Relaxed structures from a DFT study of Mg on In's site next to N on O's site in In2O3 (Ia-3); on the In site with 6 O at a mean 2.19 Å

They can include metastable forms, forms that only their symmetry keeps from distorting, and reference structures, such as a clean host or a free molecule. Many lattices were held, and may come from another functional. Learned potentials proposed many of the starting structures, and made any amorphous part.

A supercell with the defect (63 In, 1 Mg, 1 N and 95 O atoms, charge +1, net moment 1 μB), relaxed in HSE06:
160
Lattice="0 -10.157 -10.157 0 -10.157 10.157 -10.157 0 10.157" pbc="T T T"
In -2.2 -10.15 -7.613
In -0.006 -7.614 -7.269
O -0.973 -11.572 -6.417
O -1.422 -8.819 -6.037
In -2.499 -12.378 -5.099
O -1.406 -13.907 -4.1
O -3.664 -8.83 -4.091
O -4.004 -11.637 -3.749
O -1.303 -11.133 -3.651
O -0.968 -6.5 -3.73
N -6.091 -9.61 -3.135
In -2.169 -15.258 -2.536
In -2.839 -10.154 -2.543
In -2.185 -5.066 -2.542
In -4.987 -12.757 -2.28
O -6.234 -10.519 -2.126
O -3.716 -14.281 -1.415
O -1.305 -9.189 -1.422
O -0.972 -13.809 -1.343
O -4.006 -8.709 -1.292
O -0.952 -3.636 -1.339
O -1.412 -16.585 -0.97
O -3.753 -11.5 -0.988
O -1.406 -6.414 -0.976
In -5.074 -15.218 0.007
In -0.001 -15.237 0.003
In -2.542 -13.035 -0.003
In -10.152 -10.148 0.012
In -5.017 -10.081 0.021
In -2.491 -7.937 0.03
In -5.079 -5.068 0.011
In -0.012 -5.088 0
In -2.54 -2.874 -0.006
In -7.705 -12.407 0.071
O -1.439 -11.493 0.948
O -6.489 -8.817 0.948
O -3.663 -16.57 0.983
O -3.648 -6.411 0.979
O -1.418 -1.339 0.97
O -6.073 -11.556 1.192
O -4.122 -13.796 1.335
O -0.963 -8.747 1.345
O -4.108 -3.649 1.338
O -0.983 -18.891 1.351
O -1.357 -14.261 1.419
O -6.428 -6.058 1.423
O -1.35 -4.107 1.42
O -8.833 -11.146 1.46
O -3.72 -9.164 1.463
In -0.007 -12.702 2.188
In -5.08 -7.597 2.203
In -0.033 -2.551 2.218
In -2.884 -15.238 2.545
In -7.282 -10.14 2.519
In -2.886 -5.077 2.541
In -2.186 -10.164 2.551
In -5.083 -12.696 2.859
In -0.024 -7.612 2.872
In -5.085 -2.551 2.877
O -3.745 -11.14 3.64
O -4.116 -16.674 3.747
O -1.354 -16.212 3.665
O -6.42 -14.28 3.658
O -9.191 -13.81 3.74
O -0.978 -11.583 3.729
O -8.815 -9.182 3.651
O -6.055 -8.741 3.721
O -4.105 -6.507 3.743
O -1.349 -6.051 3.66
O -6.428 -4.108 3.657
O -3.737 -0.983 3.65
O -6.497 -11.514 4.035
O -3.665 -13.902 4.101
O -1.41 -8.82 4.12
O -8.739 -6.422 4.111
O -3.651 -3.743 4.101
In -2.538 -17.443 5.092
In -5.076 -15.261 5.083
In -0.003 -15.236 5.076
In -7.609 -13.049 5.069
In -2.542 -12.36 5.079
In -10.141 -10.156 5.082
In -5.078 -10.157 5.064
In -7.616 -7.959 5.075
In -2.536 -7.281 5.085
In -5.079 -5.088 5.063
In -0.006 -5.075 5.082
In -7.644 -2.866 5.079
In -5.059 -0.074 5.094
O -8.703 -11.505 6.04
O -3.66 -8.817 6.049
O -6.49 -16.701 6.079
O -1.417 -13.89 6.052
O -6.495 -6.426 6.053
O -6.045 -13.86 6.418
O -4.12 -11.586 6.409
O -9.171 -8.736 6.423
O -0.947 -6.528 6.42
O -6.044 -3.666 6.399
O -3.734 -16.214 6.512
O -8.799 -14.278 6.496
O -1.342 -11.123 6.508
O -6.411 -9.187 6.488
O -3.724 -6.045 6.501
O -8.81 -4.11 6.495
In -10.133 -12.702 7.277
In -5.076 -7.607 7.274
In -5.033 -17.764 7.356
In -7.269 -15.249 7.627
In -7.945 -10.156 7.615
In -2.891 -10.156 7.617
In -7.274 -5.061 7.602
In -10.13 -17.788 7.962
In -5.077 -12.7 7.96
In -10.135 -7.613 7.958
O -8.81 -16.205 8.737
O -3.725 -14.261 8.736
O -6.412 -11.122 8.74
O -1.344 -9.195 8.73
O -8.798 -6.03 8.741
O -6.042 -16.639 8.838
O -9.17 -11.577 8.81
O -4.122 -8.719 8.823
O -6.046 -6.433 8.814
O -9.074 -1.426 8.836
O -6.473 -3.559 9.134
O -8.763 -18.986 9.186
O -6.495 -13.885 9.182
O -3.66 -11.492 9.183
O -8.706 -8.805 9.189
In -7.636 -17.447 10.146
In -7.614 -12.354 10.158
In -10.139 -10.159 10.152
In -5.08 -10.154 10.165
In -2.542 -7.957 10.16
In -7.612 -7.262 10.165
O -8.739 -13.893 11.125
O -6.498 -8.796 11.184
O -8.756 -3.775 11.152
O -9.191 -16.659 11.502
O -6.055 -11.57 11.503
O -9.191 -6.508 11.499
O -8.821 -11.132 11.581
O -3.748 -9.178 11.594
O -6.421 -6.03 11.575
In -5.085 -7.623 12.382
In -7.966 -15.237 12.697
In -7.282 -10.168 12.709
In -7.969 -5.084 12.702
O -8.83 -9.176 13.789
O -9.196 -13.815 13.889
O -6.075 -8.745 14.013
O -8.757 -6.395 14.247
O -6.508 -11.513 14.256
In -10.142 -10.169 15.234
In -7.687 -7.918 15.184
O -8.759 -11.492 16.223
O -9.066 -8.744 16.575
In -10.135 -12.691 17.435
Mg -8.284 -10.169 17.79
